Relaxed structures from a DFT study of a Si vacancy near the interface of SiO2 on 4H-SiC(1-100)

They can include metastable forms and reference structures, such as a clean host or a free molecule. Learned potentials proposed many of the starting structures, and made any amorphous part.

A periodic cell (C160H8O138Si223, charge +2), relaxed in HSE06:
529
Lattice="12.3112 10.0772 0 -12.3112 10.0772 0 -0.1149 0.7693 25.09" pbc="T T T"
Si -4.678 5.145 0.198
Si 4.513 5.306 0.176
C -4.538 7.057 0.226
C 7.767 7.073 0.203
C -7.672 7.2 0.197
C 4.599 7.209 0.16
H -9.208 10.033 0.208
H 3.018 10.035 0.193
Si -4.689 15.254 0.165
Si 4.538 15.346 0.198
Si 1.479 5.296 0.332
C 1.479 7.189 0.266
Si -1.546 15.208 0.339
Si 1.493 15.375 0.329
C 1.517 17.269 0.258
Si -1.561 5.154 0.369
C -1.574 7.069 0.391
C -1.564 17.102 0.367
Si 3.038 2.792 1.126
C -3.149 4.534 1.145
Si -6.113 7.705 1.106
Si 3.051 7.769 1.146
Si 6.165 7.778 1.059
Si 3.03 12.861 1.13
C -3.165 14.553 1.075
C 6.083 14.644 1.07
C -6.235 14.693 1.07
Si -0.005 2.648 1.171
Si -3.113 2.685 1.24
C -0.009 4.54 1.189
C 3.043 4.682 1.199
Si -9.234 7.761 1.16
Si -0.03 7.759 1.221
Si 9.222 7.755 1.2
C -9.192 9.634 1.229
C 3.025 9.636 1.216
C 9.206 9.648 1.191
C 6.171 9.657 1.171
Si -3.137 12.69 1.151
Si -0.01 12.736 1.186
Si 6.103 12.757 1.154
Si -6.251 12.865 1.204
C -0.008 14.612 1.19
C 3.041 14.755 1.203
Si -0.018 17.833 1.188
C -0.048 19.713 1.206
Si -3.113 7.695 1.256
C -0.119 9.635 1.259
C -5.89 9.662 1.37
C -3.33 9.652 1.428
C 1.554 2.087 2.036
Si 4.59 10.279 2.033
C -7.721 12.175 2.038
C 4.55 12.175 2.013
C -1.553 2.074 2.083
Si -10.778 10.268 2.055
Si -7.651 10.268 2.097
Si 1.489 10.271 2.081
Si 7.674 10.261 2.099
Si 10.741 10.256 2.105
C -1.609 12.132 2.077
C 1.523 12.163 2.05
C 7.643 12.156 2.078
O -4.716 12.458 2.113
C -4.626 9.738 2.182
Si -1.622 10.234 2.192
Si -6.201 5.18 2.894
Si -3.119 5.173 2.937
Si 6.103 5.25 2.894
C -6.16 7.083 2.883
C 3.056 7.139 2.93
C 6.149 7.129 2.86
Si -3.119 15.272 2.896
C -3.099 17.166 2.94
C -0.019 17.174 2.946
C 3.062 17.207 2.937
Si -0.023 5.191 2.965
Si 3.045 5.255 2.961
C -3.091 7.07 2.986
C -0.022 7.092 2.967
Si -0.021 15.278 2.957
Si 3.049 15.319 2.965
C -4.642 9.625 3.657
Si -1.56 2.689 3.845
Si 1.52 2.703 3.823
C -4.662 4.577 3.813
C -1.573 4.576 3.83
C 4.59 4.604 3.813
Si -4.644 7.649 3.82
Si -7.713 7.729 3.811
Si 1.519 7.741 3.845
Si 7.671 7.734 3.814
Si 4.603 7.758 3.795
C -10.801 9.63 3.827
C -7.718 9.622 3.834
C 1.504 9.629 3.844
C 4.597 9.641 3.811
Si -7.747 12.797 3.823
Si -1.568 12.781 3.834
Si 1.516 12.782 3.83
Si 4.571 12.774 3.808
Si 7.658 12.764 3.84
C -4.663 14.684 3.794
C -1.585 14.658 3.807
C 4.585 14.665 3.818
Si -1.558 17.8 3.838
Si 1.516 17.818 3.836
C 1.518 4.591 3.85
Si -1.547 7.705 3.872
C -1.558 9.596 3.905
C 7.677 9.617 3.85
C 10.743 9.611 3.856
Si -4.661 12.838 3.864
C 1.512 14.669 3.85
C -6.176 12.146 4.647
Si -0.026 0.175 4.727
C -0.018 2.072 4.712
Si -6.184 10.245 4.667
Si -3.105 10.238 4.696
Si -9.269 10.255 4.717
Si 3.054 10.257 4.714
Si 6.13 10.257 4.714
Si 9.211 10.251 4.739
C -3.134 12.142 4.667
C 6.115 12.149 4.693
C 9.208 12.147 4.721
C -9.26 12.151 4.704
C -0.037 12.151 4.705
C 3.043 12.152 4.705
Si -0.015 10.254 4.752
Si -4.65 5.208 5.595
Si -1.569 5.21 5.611
Si 1.508 5.221 5.627
Si 4.588 5.231 5.594
C -7.712 7.112 5.583
C -4.642 7.118 5.595
C -1.56 7.101 5.628
C 1.515 7.114 5.618
C 4.6 7.123 5.575
C 7.671 7.118 5.586
Si -4.647 15.314 5.594
Si -1.573 15.3 5.596
Si 1.507 15.299 5.624
Si 4.588 15.292 5.596
C -1.564 17.186 5.606
C 1.513 17.193 5.611
C -6.158 9.628 6.439
Si -0.031 2.699 6.488
C -3.105 4.588 6.484
C -0.038 4.588 6.501
C 3.056 4.592 6.496
Si -6.18 7.737 6.478
Si -3.099 7.735 6.497
Si -0.024 7.733 6.518
Si 3.061 7.739 6.493
Si 6.135 7.745 6.477
C -9.262 9.623 6.48
C -3.117 9.626 6.467
C -0.027 9.622 6.508
C 3.049 9.626 6.484
C 6.134 9.629 6.48
C 9.217 9.626 6.503
Si -9.269 12.78 6.477
Si -6.177 12.779 6.454
Si -3.11 12.779 6.483
Si -0.037 12.781 6.483
Si 3.042 12.777 6.477
Si 6.126 12.772 6.463
Si 9.212 12.773 6.496
C -6.186 14.664 6.453
C -3.107 14.664 6.469
C -0.046 14.668 6.492
C 3.051 14.667 6.497
C 6.122 14.663 6.466
Si -3.1 17.819 6.492
Si -0.031 17.814 6.506
Si 3.056 17.811 6.492
C -0.027 19.701 6.496
Si -7.714 10.255 7.337
C -7.712 12.149 7.305
C -4.646 12.151 7.338
C 4.588 12.151 7.323
C 7.666 12.151 7.35
C -1.558 2.083 7.393
C 1.501 2.073 7.354
Si -10.804 10.256 7.379
Si -4.639 10.259 7.362
Si -1.566 10.261 7.382
Si 1.51 10.258 7.385
Si 4.592 10.256 7.358
Si 7.674 10.259 7.373
Si 10.754 10.261 7.398
C -1.571 12.158 7.373
C 1.492 12.152 7.351
C -6.165 7.114 8.238
C 6.146 7.112 8.238
Si -6.188 15.299 8.231
Si 6.123 15.297 8.236
Si -3.101 5.223 8.266
Si -0.049 5.22 8.287
Si 3.054 5.22 8.286
C -3.101 7.118 8.264
C -0.036 7.112 8.292
C 3.063 7.113 8.271
Si -3.101 15.302 8.26
Si -0.051 15.3 8.281
Si 3.053 15.295 8.286
C -3.099 17.193 8.26
C -0.039 17.191 8.284
C 3.061 17.19 8.269
Si 1.488 2.693 9.125
C -4.655 4.592 9.091
C 1.491 4.583 9.146
Si -7.688 7.728 9.139
Si -4.636 7.745 9.149
Si 4.624 7.729 9.142
Si 7.677 7.745 9.148
C -10.809 9.625 9.15
C -7.706 9.612 9.099
C -4.63 9.631 9.127
C 4.598 9.612 9.117
C 7.683 9.63 9.138
Si -7.713 12.779 9.069
Si -4.647 12.783 9.115
Si 1.485 12.771 9.123
Si 4.593 12.779 9.078
Si 7.664 12.781 9.12
C -4.654 14.668 9.084
C 1.486 14.661 9.142
Si -1.557 2.709 9.185
C -1.584 4.601 9.208
C 4.611 4.589 9.156
Si -1.581 7.744 9.184
Si 1.515 7.739 9.157
C -1.561 9.634 9.157
C 1.502 9.625 9.154
C 10.759 9.633 9.171
Si -1.563 12.787 9.176
C -1.585 14.677 9.2
C 4.608 14.668 9.161
Si -1.581 17.822 9.183
Si 1.512 17.816 9.153
C -9.253 12.119 9.894
C -6.199 12.144 9.941
C 3.051 12.12 9.9
C 6.11 12.144 9.948
Si -9.246 10.223 9.996
Si 3.062 10.224 10.007
Si -6.18 10.262 9.98
Si -3.095 10.272 10.036
Si 6.131 10.262 9.988
Si 9.219 10.271 10.043
C -3.117 12.154 10.004
C 9.197 12.154 10.012
C -0.012 2.093 10.1
Si -0.026 10.267 10.076
C -0.02 12.171 10.091
Si -0.021 20.343 10.084
Si -4.663 5.232 10.839
Si -4.663 15.31 10.835
Si 1.481 5.232 10.915
C -7.644 7.112 10.919
C -4.631 7.132 10.926
C 1.519 7.122 10.928
C 4.668 7.111 10.922
C 7.681 7.131 10.927
Si 1.479 15.309 10.913
C 1.517 17.2 10.925
Si 4.65 5.218 10.973
Si -1.595 5.254 11.017
C -1.602 7.149 10.985
Si -1.596 15.331 11.012
Si 4.648 15.295 10.975
C -1.603 17.225 10.984
Si -9.272 12.773 11.596
Si 3.035 12.775 11.599
C 3.035 4.584 11.728
C -6.171 9.678 11.741
C 6.139 9.678 11.75
Si -6.243 12.752 11.697
Si 6.067 12.752 11.702
C 3.032 14.663 11.729
C -3.192 4.563 11.774
Si 3.112 7.694 11.767
Si -6.135 7.805 11.822
Si -0.031 7.76 11.803
Si 6.177 7.805 11.825
C -9.232 9.566 11.774
C 3.076 9.566 11.783
C -3.09 9.696 11.822
C 9.223 9.695 11.828
Si -3.102 12.762 11.78
Si 9.21 12.762 11.785
C -6.103 14.624 11.838
C -3.193 14.639 11.769
C 6.207 14.625 11.842
Si -0.033 17.836 11.803
Si 3.111 17.771 11.764
Si -0.011 2.75 11.918
C -0.046 4.646 11.92
Si -3.139 7.82 11.866
C -0.021 9.624 11.87
Si -0.015 12.827 11.912
C -0.049 14.723 11.916
Si -3.139 17.896 11.868
C -0.017 19.7 11.877
C 1.618 2.047 12.638
Si -7.717 10.279 12.633
Si 4.593 10.279 12.641
C 1.613 12.127 12.637
C -7.794 12.167 12.571
C -4.708 12.2 12.617
C 4.513 12.169 12.575
C 7.604 12.199 12.621
C -1.575 2.086 12.702
Si -10.737 10.218 12.679
Si 1.57 10.222 12.677
Si -4.663 10.334 12.653
Si 7.65 10.334 12.658
C -1.577 12.164 12.697
Si -1.55 10.293 12.782
Si 10.763 10.292 12.786
O -3.618 4.944 13.125
O -3.618 15.02 13.119
O 3.285 6.92 13.215
O 3.281 17 13.214
O -0.079 7.099 13.3
O -0.083 17.174 13.299
Si 2.988 5.332 13.435
O -5.927 7.51 13.447
Si 2.984 15.412 13.435
O 6.387 7.508 13.45
O -3.344 7.571 13.493
Si -5.158 14.524 13.505
Si 7.154 14.522 13.506
O -3.343 17.646 13.496
Si 0.08 5.506 13.61
Si 0.075 15.58 13.608
H -1.643 2.477 13.727
H -1.646 12.556 13.721
O 2.126 2.525 13.915
O 2.119 12.605 13.915
O -4.998 12.912 13.853
O 7.314 12.911 13.858
H -7.675 9.824 14.037
H 4.633 9.828 14.045
Si -8.546 12.855 14.107
Si 3.758 12.857 14.11
O 1.564 5.247 14.174
O -10.567 9.705 14.204
O -4.704 9.733 14.166
O 1.728 9.717 14.204
O 7.61 9.732 14.171
O 1.559 15.326 14.173
O 4.003 4.402 14.302
Si -4.657 8.107 14.322
Si 7.656 8.107 14.326
O 3.996 14.481 14.304
O -1.49 9.84 14.355
O 10.824 9.837 14.358
O -5.684 5.122 14.835
O -0.92 5.09 14.804
O -5.678 15.202 14.837
O -0.924 15.161 14.801
O -8.114 12.169 15.475
O 4.19 12.171 15.477
O 2.792 7.752 15.736
Si 1.764 9.013 15.655
Si 1.769 19.085 15.66
O 2.793 17.821 15.757
O -4.657 7.843 15.915
O 7.656 7.846 15.92
Si -1.124 9.431 15.887
Si -1.121 19.51 15.889
O 0.238 8.547 15.953
O 0.24 18.623 15.954
Si -0.965 4.697 16.373
O -7.225 6.421 16.448
Si -0.971 14.772 16.371
Si 6.112 15.246 16.363
Si -6.202 15.251 16.363
O -1.29 3.116 16.468
O 5.072 6.418 16.451
O -1.297 13.191 16.471
O -2.353 8.692 16.597
O -2.355 18.784 16.605
O -10.013 10.112 16.732
O 2.293 10.114 16.73
Si -8.309 7.538 16.831
Si 3.983 7.535 16.826
O -0.803 10.715 16.794
O 11.521 10.718 16.788
Si -8.103 12.927 16.906
Si 4.203 12.925 16.91
O -6.816 13.874 16.942
O 5.489 13.874 16.946
O 2.964 3.862 17.1
O 0.464 4.941 17.133
O -2.167 5.475 17.099
O -7.673 9.037 17.078
O 4.625 9.03 17.088
O 2.959 13.937 17.104
O 0.457 15.016 17.132
O -2.175 15.552 17.092
O -4.87 5.273 17.221
Si -3.803 8.37 17.227
Si 8.505 8.379 17.233
O -4.879 15.364 17.23
Si -0.61 2.05 17.473
Si -0.615 12.126 17.476
O 0.938 2.439 17.72
Si -8.705 10.165 17.698
Si 3.595 10.162 17.703
O 0.932 12.515 17.722
Si 1.541 3.937 17.836
Si 1.535 14.014 17.838
O -8.111 11.658 17.914
O 4.193 11.654 17.917
Si -3.511 5.55 17.993
O -4.519 9.66 17.959
O 7.777 9.66 17.969
Si -3.514 15.635 17.993
O 3.243 7.12 18.214
O 3.3 17.197 18.236
O -3.649 7.156 18.324
O -3.642 17.24 18.328
O -1.271 2.146 18.937
O -1.274 12.225 18.942
O -3.439 4.39 19.142
O -3.44 14.477 19.145
O -9.105 9.623 19.173
O 3.181 9.617 19.174
O 1.811 4.347 19.376
O 1.803 14.43 19.376
Si 3.321 8.042 19.543
Si -4.293 10.235 19.489
Si 8.002 10.234 19.503
Si -8.97 8.052 19.558
O -2.73 9.81 19.654
O 9.57 9.815 19.651
O -4.421 11.894 19.772
O 7.878 11.894 19.791
O 4.799 7.795 20.139
O -7.521 7.818 20.222
Si -3.763 13.359 20.298
Si 8.549 13.361 20.308
O -0.628 8.206 20.403
O -0.625 18.274 20.4
Si -1.041 2.193 20.535
O 2.074 7.66 20.474
O -5.306 9.36 20.462
O 6.987 9.35 20.475
Si -1.039 12.283 20.539
O 2.073 17.741 20.451
Si -1.65 9.424 20.781
Si -1.656 19.488 20.769
Si 1.203 4.361 20.867
Si 1.207 14.448 20.872
O 0.189 3.115 21.022
O 0.187 13.205 21.028
O -2.415 2.835 21.091
O 0.403 5.767 21.059
Si 0.611 7.374 21.081
Si -6.208 8.137 21.09
Si 6.079 8.107 21.061
O -0.804 10.775 21.095
O 11.509 10.758 21.077
O -2.417 12.924 21.093
O 0.41 15.854 21.073
Si 0.622 17.46 21.08
O -5.402 6.741 21.302
O 6.909 6.72 21.26
O -4.55 14.284 21.425
O 7.787 14.315 21.429
O 2.43 4.162 21.953
O 9.661 8.997 21.969
O -2.636 9.052 22.006
O 2.435 14.247 21.952
Si -4.54 15.747 22.148
Si -4.518 5.689 22.172
O -3.091 6.491 22.392
O -3.098 16.509 22.372
O 5.434 8.376 22.518
O 0.63 7.89 22.604
O -6.779 8.506 22.559
O 0.686 17.995 22.595
Si -2.951 7.952 23.103
Si -2.951 17.978 23.073
O -9.327 9.049 23.192
O 2.893 9.058 23.182
Si 2.744 4.517 23.493
Si 2.742 14.598 23.497
Si 4.447 8.968 23.621
O -4.996 5.479 23.726
Si 1.365 8.812 23.677
Si -7.797 8.974 23.687
O -11.523 10.321 23.709
O 0.637 10.291 23.727
O -5.025 15.537 23.707
Si 1.442 18.898 23.668
O 4.093 5.431 23.767
O 4.966 10.518 23.759
O 4.088 15.517 23.776
O 1.461 5.416 23.933
O 7.99 8.245 23.924
O 10.507 10.945 23.92
O 7.655 10.98 23.882
O -4.605 11.12 23.95
O 1.457 15.503 23.927
H -1.622 5.547 24.038
O -4.315 8.296 23.973
O -7.284 10.515 24.008
H -1.582 15.556 24.02
O -1.676 8.173 24.095
O -1.671 18.178 24.054
O -1.941 11.109 24.181
Si -0.315 1.044 24.58
O 2.898 3.271 24.575
Si 6.18 11.203 24.568
Si 9.08 11.283 24.616
O 2.86 13.353 24.576
Si -0.37 11.139 24.659
Si -6.029 11.2 24.725
O -0.079 2.66 24.785
O -0.085 12.751 24.802
O 5.97 12.809 24.763
O 9.093 12.902 24.83
Si -3.34 11.444 24.909
O -6.195 12.819 24.914
